Calculated properties

## PbMo6S8 Chevrel phase, (0001)-plane biaxial strain: -3%
PBEsol results
strain normal to the (0001) plane: 1.777 %

## orthorhombic VHfO4 (Pmmn, #59), under 8 GPa pressure
PBEsol results
lattice constant a: 3.433 Å
lattice constant b: 3.387 Å
lattice constant c: 9.901 Å
density: 8.463 g/cm³
mean distance to the nearest neighbour: 1.965 Å
mean distance from the V site to its 8 nearest neighbours: 2.084 Å

## orthorhombic Al2GaInSb4 (Pmm2, #25), under 1 GPa pressure
PET-OMAD-S (machine-learned potential) results
remark: without LO-TO splitting
top optical phonon: 319 cm⁻¹

## hexagonal VN (P63/mmc, #194), (0001)-plane biaxial strain: +1%
PBEsol results
lattice constant a: 2.770 Å
lattice constant c: 5.080 Å
density: 6.388 g/cm³
mean distance to the nearest neighbour: 2.042 Å
shortest distance from V to its first shell of neighbours: 2.042 Å
longest distance from V to its first shell of neighbours: 2.042 Å
expt.: unstrained VN (rock-salt (B1), Fm-3m): density 6.13 g/cm³ (theoretical density from lattice constant)